Simulation summary

Task: estimate the SevenNet-l3i5 (machine-learned potential) result for a chromium substitutional on yttrium in rocksalt yttrium(III) nitride (1 of 16 replaced).
Answer: energy of substitution 4.3 eV

Task: estimate the r2SCAN-L result for a platinum substitutional on copper in Ca3Cu4Ga4 [#217] (1 of 16 replaced) (remark: doubtful: it includes the strain energy of another functional's geometry).
Answer: energy of substitution -1.4 eV

Task: estimate the PET-OMat-S (machine-learned potential) result for a lutetium substitutional on palladium (site 1 of 2) in TiAl3-type TaPd3 (1 of 27 replaced).
Answer: energy of substitution 1.0 eV

Q: What does DFT-PBEsol give for a copper substitutional on silver in LaRhAgGa2 [#67] (1 of 6 replaced)?
A: The energy of substitution is -0.3 eV.

Task: estimate the DFT-PBEsol result for a phosphorus substitutional on nitrogen (site 1 of 4) in GaAl2N3 [#12] (1 of 18 replaced).
Answer: energy of substitution 5.0 eV

Task: estimate the vdW-DF2 result for a zinc substitutional on gallium in FeNiGa2 [#123] (1 of 16 replaced) (remark: doubtful: it includes the strain energy of another functional's geometry).
Answer: energy of substitution -0.2 eV

Task: estimate the DFT-PBEsol result for an indium substitutional on tantalum (12-fold site) in Ta3B2 [#127] (1 of 18 replaced).
Answer: energy of substitution 2.4 eV

Q: What does DFT-PBEsol give for P substituting for S in FeSeS [P21/c] (1 in 8)?
A: The energy of substitution is 0.3 eV.

Task: estimate the DFT (LDA) result for a strontium substitutional on calcium in tetragonal calcium disilicide (1 of 18 replaced) (remark: doubtful: it includes the strain energy of another functional's geometry).
Answer: energy of substitution 0.0 eV

Q: What does DFT-HSE06 give for a chlorine substitutional on fluorine (5-fold site) in Fr4TlF5 [#79] (1 of 15 replaced)?
A: The energy of substitution is 1.7 eV.

Q: What does DFT-HSE06 give for a strontium substitutional on calcium in CaAu2Al [#166] (1 of 8 replaced)?
A: The energy of substitution is 0.0 eV.

Q: What does DFT-HSE06 give for a germanium substitutional on antimony in La3Sb [#221] (1 of 8 replaced)?
A: The energy of substitution is 1.2 eV.

Task: estimate the r2SCAN+D3(BJ) result for a phosphorus substitutional on sulfur (site 4 of 5) in W3MoS5Te3 [#1] (1 of 10 replaced).
Answer: energy of substitution 1.6 eV

Q: What does DFT-PBEsol give for a gallium substitutional on silicon in CuInSiSe4 [#82] (1 of 5 replaced)?
A: The energy of substitution is 0.3 eV.

Q: What does SevenNet-l3i5+D3(BJ) (machine-learned potential) give for a lithium substitutional on gallium in silver gallium ditelluride [#122] (1 of 8 replaced)?
A: The energy of substitution is -0.3 eV.

Q: What does DFT-PBEsol give for an yttrium substitutional on scandium in cubic Laves phase ScIr2 (1 of 8 replaced)?
A: The energy of substitution is -0.2 eV.

Task: estimate the DFT-r2SCAN result for Pb substituting for In (site 2 of 2) in In3BiTe4 [Pmmn] (1 in 12).
Answer: energy of substitution -0.1 eV

Task: estimate the r2SCAN+rVV10 result for a copper substitutional on cobalt in CoPtNi2Al2 [#99] (1 of 4 replaced) (remark: doubtful: it includes the strain energy of another functional's geometry).
Answer: energy of substitution 0.0 eV

Task: estimate the r2SCAN+SOC result for a magnesium substitutional on silver in La2RuAgC [#123] (1 of 6 replaced).
Answer: energy of substitution 0.4 eV

Task: estimate the MACE-MPA-0 (machine-learned potential) result for Cd substituting for Au in Sc3PtAu2In3 [P31m] (1 in 6).
Answer: energy of substitution 1.2 eV

Task: estimate the DFT-HSE06 result for a lead substitutional on indium in La2Ir4InGa3 [#115] (1 of 4 replaced).
Answer: energy of substitution 0.7 eV

Q: What does r2SCAN+SOC give for a platinum substitutional on gold in Nb6RhAu [#200] (1 of 4 replaced)?
A: The energy of substitution is -1.2 eV.

Task: estimate the PET-OMat-S (machine-learned potential) result for a selenium substitutional on gallium in TlSe-type InGaTe2 (1 of 8 replaced).
Answer: energy of substitution 1.8 eV

Task: estimate the PET-OMat-S (machine-learned potential) result for a silver substitutional on zinc in BaCaZn [#129] (1 of 8 replaced).
Answer: energy of substitution -0.1 eV